Calculated properties

compound; symmetry; case; functional; remark; ΔE_sub [eV]
A15 RhCr3; #223; Ni on the Rh site, 1 in 8; PET-OMat-S (machine-learned potential); -; 0.17
L12 TaCo3; Pm-3m; Au substituting for Ta, 1 in 8; DFT (PBEsol); -; 3.25
MgB7 (magnesium boride); #74; Ge on the B site (site 5 of 5), 1 in 56; r2SCAN meta-GGA; -; 4.06
Sc2SbSe; #187; Sn on the Sb site, 1 in 12; r2SCAN meta-GGA; -; 1.03
2H-NbSe2; #194; Zr on the Nb site, 1 in 8; r2SCAN meta-GGA; doubtful: it includes the strain energy of another functional's geometry; -0.98
BaScTe3 (barium scandium telluride); #2; Y on the Sc site, 1 in 6; PET-MAD-S 1.6 (machine-learned potential); doubtful: it relaxed to a cell whose proportions differ from the given one's by over 8%; -0.69
intermetallic Ti3Sn; #139; Nb on the Ti site (site 1 of 2), 1 in 27; DFT (PBEsol); -; 0.55
La4O (lanthanum oxide); #166; S on the O site, 1 in 7; MACE-MPA-0 (machine-learned potential); -; 2.23